Crystal, Space group, Case, Functional, Remark, Result
NiAl, Pm-3m, "free-standing 1.49 nm diameter [111] nanowire, 74 atoms per repeat, as Al37Ni37", PBEsol on rescaled r2SCAN geometries, not checked against measurements, excess energy over the bulk crystal (0 K) 0.400 eV/atom; excess energy per nominal surface area (0 K) 2.04 J/m²
monoclinic ZrO2, -, "H_i-H_i, charge +1, spin 1/2, about C1 symmetry, nucleus: O with 4 Zr at 2.14 to 2.29 Å, 2.14 Å from the atom with the most spin", r2SCAN on HSE06 geometries, this charge is never the stable one; in a test radical the isotropic part was over 25% off the all-electron value, isotropic ¹⁷O hyperfine coupling a -2.86 MHz; axial ¹⁷O hyperfine coupling b (A∥ = a + 2b) -5.80 MHz
amorphous In-Zn oxide (In:Zn = 1:1), -, "O atom (bonded to 3 In and 1 Zn; to 4 In and 1 Zn without the defect; 3.78 Å from the defect) at interstitial H (charge -1; as H on metal; nearest metals Zn at 1.7 Å, In at 1.8 Å, Zn at 2.7 Å, Zn at 2.8 Å and Zn at 2.8 Å)", HSE06 on r2SCAN geometries, such values missed their lab check; a learned potential made the glass; usually not the lowest form at this charge, quadrupole coupling C_Q of ¹⁷O 3.78 MHz
gas-phase reaction SiCl3(CH2CH2CH3) + SiH3OH → SiCl2(OSiH3)(CH2CH2CH3) + HCl, -, "second reactant: a molecular model of a lone silanol, in its smallest model; surface modeled: silica", transition-state theory with Eckart tunneling on ωB97M-V//ωB97X-D3(BJ), "not checked against measurements; part of the path wasn't followed, so the barrier may be higher", "log10 of the rate constant in cm³ molecule⁻¹ s⁻¹ (100 °C, high-pressure limit) -24.3; log10 of the rate constant in cm³ molecule⁻¹ s⁻¹ (200 °C, high-pressure limit) -22.4; log10 of the rate constant in cm³ molecule⁻¹ s⁻¹ (300 °C, high-pressure limit) -21.2; log10 of the rate constant in cm³ molecule⁻¹ s⁻¹ (400 °C, high-pressure limit) -20.3"
amorphous HfO2 between W(110) electrodes with 6.2 more O per nm², -, Hf atom (bonded to 7 O at 2.05 to 2.35 Å; 3.1 Å into the amorphous HfO2 from the electrode's outer plane) in a stack, PBEsol ΔSCF on r2SCAN geometries, "atoms' shifts narrowly missed their lab check; one small model of the interface; the stack has a lower, rebuilt form; a final state screened by an electron from the metal, up to 1 eV under the poorly screened one; the oxide's binding energies are probably too high", "difference of the Hf 4f binding energy from that of gaseous HfF4 (the solid's counted from the Fermi level, and the gas's from the vacuum level) -8.54 eV"
"aqueous conversion of [TaO(C2H4NO2)2(OH)(H2O)] (distorted pentagonal bipyramidal, singlet, ligand bound by 2 amine N and 2 carboxyl O) to [TaO(C2H4NO2)2(OH)] (octahedral, singlet, ligand bound by 2 amine N and 2 carboxyl O)", -, "balanced by liquid water; ligand, in any protonation state: glycinate", LC-ωPBE-D3(BJ)/SMD//B3LYP-D4 with no outer waters, not checked against measurements, standard Gibbs energy change at 25 °C 9.2 kJ/mol
α-Al2O3, "R-3c, #167", "point defect Co_i, total spin moment of 0 μB in the -1 charge state and 1 μB in the -2 charge state", DD-r2SCAN, a lower electronic state was found; one vibration describes it poorly; such values missed their lab check, "Huang Rhys factor (charge -1, from the geometry of charge -2) 89; effective phonon energy (charge -1, along the -1/-2 configuration coordinate) 35 meV; effective phonon energy (charge -2, along the -1/-2 configuration coordinate) 41 meV"
reaction Si2H6* → 2 SiH3* on Si-terminated MnP-type RhSi(011) (axes b < a < c), -, -, RPBE//rev-vdW-DF2, not checked against measurements, reaction energy (each species adsorbed separately) -1.38 eV
single Co atom on freestanding graphene with a V3 defect, -, -, HSE06+rVV10 on r2SCAN+rVV10 geometries, the same calculation in r2SCAN+rVV10 missed its lab check, "binding energy (at its deepest site, against the free atom, positive if bound) 5.74 eV; energy relative to the free atom (at the transition state for passing through) -5.70 eV; energy relative to an adatom on the pristine sheet (at its deepest site) -5.47 eV; energy relative to an adatom on the pristine sheet (at the transition state for passing through) -5.43 eV"
"hydroxylated α-cristobalite SiO2(101) (single silanols, 4.9 OH/nm²)", -, "O atom (in HHfI2O; bonded to H and Hf; accepting an H bond from O) of the adsorbed product of the step O-HfI3* + H2O → O-HfI2(OH)* + HI (earlier: HfI4 binds at O-H and loses I as HI), θ = 0.61 nm⁻²", PBEsol ΔSCF on r2SCAN+rVV10 geometries, "its lab check passed, but had no case like this; the product may have lower forms", "core-level O 1s binding energy (from the vacuum level of the adsorbate-free surface, calibrated to one measured line) 537.87 eV; core-level O 1s binding-energy shift (relative to the substrate's own line) -0.07 eV"
one Pd atom on free-standing monolayer h-BN with a four-atom hole (one N and its three neighbours), -, -, HSE06+rVV10 on r2SCAN+rVV10 geometries, the same calculation in r2SCAN+rVV10 missed its lab check; the top is a crossing of two electronic states, energy relative to the free atom (at the transition state for passing through) -5.45 eV; energy relative to an adatom on the pristine sheet (at the transition state for passing through) -4.46 eV
an O vacancy near the interface of amorphous Al2O3 on amorphous InGa3Zn2O8, -, "2.6 Å into the amorphous InGa3Zn2O8 from interface 1, total charge 0, reaction: the O vacancy + H2 → 2 H on its cations", r2SCAN, one path at one site in one model; only H's modes are counted; not checked against measurements, zero-point correction to the forward barrier (with hydrogen) -0.104 eV; zero-point correction to the forward barrier (with deuterium) -0.073 eV; zero-point correction to the reverse barrier (with hydrogen) -0.098 eV; zero-point correction to the reverse barrier (with deuterium) -0.069 eV; zero-point correction to the reaction energy (with hydrogen) -0.006 eV; zero-point correction to the reaction energy (with deuterium) -0.004 eV
the reaction Ru(C2H5)Cp(CO)2* + O* → Ru(C2H5)(CO)2* + cyclo[CH(O)CHCHCHCH]* on Ru(10-15), -, -, RPBE//rev-vdW-DF2, "the saddle is only one stage's, and another may be higher; DFT didn't follow the whole path; the saddle is mainly another motion than the bond's breaking", activation barrier from the separately adsorbed reactants 2.19 eV
the gas-phase reaction AlF3 → AlF2 + F, -, -, PBE0-D3(BJ), not checked against measurements, reaction enthalpy at 298 K 616.8 kJ/mol; reaction entropy at 298 K and 1 bar 147 J/(mol K)
CCN* → C2* + N* step on the Al-terminated γ-TiAl(110) slab, -, -, harmonic transition-state theory on optB88-vdW//rev-vdW-DF2, the same calculation in rev-vdW-DF2 missed its lab check on barriers, "log10 of the forward rate constant in s⁻¹ (200 °C) 8.4; log10 of the forward rate constant in s⁻¹ (300 °C) 9.2; log10 of the forward rate constant in s⁻¹ (400 °C) 9.8; log10 of the backward rate constant in s⁻¹ (300 °C, per site at unit coverages) 0.4"
"bare, unpassivated (-111) surface of the monoclinic polymorph of HfO2", -, "surface Hf atom (bonded to 6 O, and to N of the adsorbate; 1.3 Å below the adsorbate-free surface's top heavy atom; one of 2 alike) beside the adsorbed product of the step SiMe3(NMe2) → SiMe3* + NMe2*, θ = 0.76 nm⁻²", r2SCAN+rVV10, the product may have lower forms, shortest bond length Hf-O 2.07 Å; longest bond length Hf-O 2.25 Å; bond length Hf-N (to the adsorbate) 2.25 Å
(001)-oriented polar orthorhombic Hf0.5Zr0.5O2 (space group Pca2_1) between short-circuited (110)-oriented molybdenum electrodes, -, "8 cation planes thick, ordered alloy, bcc Mo strained to fit the film, abrupt single-domain model, polarization counted from cubic fluorite, with 1/2 O added and 1/2 H added for each outermost cation at its top interface, polarized away from the top interface", TASK on r2SCAN+rVV10 geometries, not checked against measurements, shift of the top interface's electron barrier from the stoichiometric interface's 0.25 eV
gaseous Pt(CO), -, name: carbonylplatinum, ωB97M-V//ωB97X-D3(BJ), -, change in the cation's energy on relaxing from the neutral's geometry -0.11 eV; change in the anion's energy on relaxing from the neutral's geometry -0.02 eV
"bare Ni(100) following hydrogen adsorption, 25.0 × 10¹⁴ cm⁻² H added", -, "reaction 1/2 H2(g) → H(surface), in-plane supercell area: 0.96 nm2", rev-vdW-DF2//r2SCAN+rVV10, "r2SCAN+rVV10 missed its lab check; a rebuilt layer, which a real surface needn't reach; its electronic state is in doubt", mean reaction energy (from zero up to this coverage) -0.34 eV; mean reaction energy (from 16.6 per nm² up to this coverage) 0.04 eV
H interstitial in amorphous Ga-Zn-O (Ga:Zn = 1:2), -, site-averaged, r2SCAN, "a learned potential made the glass; not checked against measurements; leaves out levels buried in the valence band, so may be too shallow; some of its traps are shallow in r2SCAN, and may ionise in a larger cell", "filled Kohn-Sham defect level relative to the conduction band minimum (charge -1, as a hydroxyl beside two trapped electrons) -0.51 eV"
Si28B24N54C8H10 model of amorphous SiBCN with 8 at.% hydrogen, -, "reaction Si-C + HF → Si-F + H-C of one molecule with one Si-C bond, attack on Si bonded to 3 N and 1 C, cleaving one typical 1.9 Å bond to C that carries 2 B and 2 Si, at 99°, 107° and 119° to that bond", r2SCAN+rVV10, this method missed its lab check on reaction energies; the glass is a bond-switching model; other bonds change too; this glass's gap and easiest reactions may be those of defects; the molecule splits at another bond first, "free energy of reaction (each gas at 1 bar, 25 °C) 0.32 eV; free energy of reaction (each gas at 1 bar, 400 °C) 0.93 eV; free energy of reaction (each gas at 1 bar, 900 °C) 1.73 eV"
amorphous InGaZnO4, -, "O atom (neighbours Zn at 1.87 Å (which has 4 O), Zn at 1.92 Å (4 O), Zn at 1.94 Å (4 O), Zn at 2.14 Å (5 O); 2.47 Å from the defect) at interstitial H (charge -1; as H on metal; nearest metals Zn at 1.7 Å, Zn at 1.7 Å, Zn at 2.6 Å, Zn at 2.8 Å and Zn at 3.3 Å)", LAK on r2SCAN geometries, such values missed their lab check; a learned potential made the glass; usually not the lowest form at this charge; includes a lasting rearrangement of the glass, quadrupole coupling C_Q of ¹⁷O 2.78 MHz; field-gradient asymmetry η 0.26
isolated Ru adatom on Cu(110) under 3% biaxial tensile strain, -, -, transition-state theory on PBEsol with r2SCAN+rVV10's prefactor, "not checked against measurements; the adatom is metastable, as it's lower once it enters or rearranges the surface; the prefactor is assumed, and may be tenfold off", rate per path of exchange with a surface atom (25 °C) 2.3e+06 s⁻¹; rate per path of exchange with a surface atom (100 °C) 3.8e+07 s⁻¹; rate per path of exchange with a surface atom (250 °C) 9e+08 s⁻¹; rate per path of exchange with a surface atom (400 °C) 5.2e+09 s⁻¹
defective α-AlF3(01-12) surface with one AlF3 added as an ad-unit, -, "ligand transfer F* + Al(CH3)3 → CH3* + AlF(CH3)2, which hands CH3 to the added Al atom (originally bonded to 5 F), in-plane supercell area: 1.92 nm2", ωB97M-V//r2SCAN+rVV10, r2SCAN+rVV10 missed its lab check on barriers; a higher saddle may lie on the way; much of the barrier may be the way back from a partly reacted state; the barrier may be largely the molecule's release from another site, "activation barrier (from the adsorbed state) 1.52 eV; transition-state energy (relative to the separated reactants) -0.37 eV; reverse barrier (from the adsorbed products) 2.09 eV; overall barrier (largest rise from any state to a later one, desorption included) 2.11 eV"